Simulation summary

- initially pristine α-quartz SiO2(0001) siloxane surface in which 4.9 oxygen atoms per nm² have each been exchanged for 2 F, reaction O(surface) + 2 HF(g) → 2 F(surface) + H2O(g), simulation cell with a 1.44 nm² cross-section parallel to the surface: r2SCAN+rVV10 (remark: not checked against measurements; a rebuilt layer, which a real surface needn't reach) mean reaction energy (from zero up to this coverage) -1.67 eV, mean reaction energy (from 3.5 per nm² up to this coverage) -1.74 eV
- 4H-SiC, complex of a vacancy on the Si sublattice and a N atom occupying a C lattice site, 4H structure, net charge -2, near-Cs geometry, strictly C1: PBEsol at r2SCAN's lattice mean distance from N to 3 Si neighbours (for the defect's N) 1.769 Å